compound & space group & functional & computed band gap [eV] \\
\hline
rhombohedral SrYTiB$_{2}$O$_{7}$ & R3, no. 146 & PBEsol & 0.00 \\
monoclinic Ir$_{4}$NiPd$_{3}$Ge$_{3}$Si$_{5}$ & Pm, no. 6 & r2SCAN & 0.00 \\